Simulation summary

CsAuBrCl2 [I4/mmm, tetragonal] was studied in r2SCAN+rVV10, where its formation energy from the elements equals -1.21 eV/atom.
Within r2SCAN+rVV10 with independent particles and HSE06's gap, indium oxyiodide [Pmmn, orthorhombic] is found to have an ion-clamped dielectric constant within the independent-particle approximation (IPA) of 4.73, a polarization anisotropy of the absorption onset of 0.57 eV, a theoretical maximum solar cell efficiency for a film 500 nm thick of 10.1 % and an absorption coefficient at 589 nm of 0.00 per μm.
Within a learned potential, quasi-harmonic to first order, on a structure that the potential relaxed and DFT didn't, DyRhBi [Pnma, orthorhombic] is found to have a linear thermal expansion coefficient α_c at 300 K calculated with a machine learning interatomic potential of 14.7 10⁻⁶/K.
Within Boltzmann equation in PET-MAD, on a structure that the potential relaxed and DFT didn't, sodium lanthanum sulfide [R-3m, rhombohedral] (temperature: 300) is found to have a wave-like tunneling fraction of κ_L at 300 K from the Boltzmann transport equation with a machine learning potential of 3 %, a fractional four-phonon scattering rate Γ_4/Γ_tot of heat-carrying phonons at 300 K from the Boltzmann transport equation (BTE) using an ML interatomic potential of 11 % and a cutoff MFP giving half of the total lattice thermal conductivity at 300 K by the BTE with a machine-learned force field of 14.9 nm.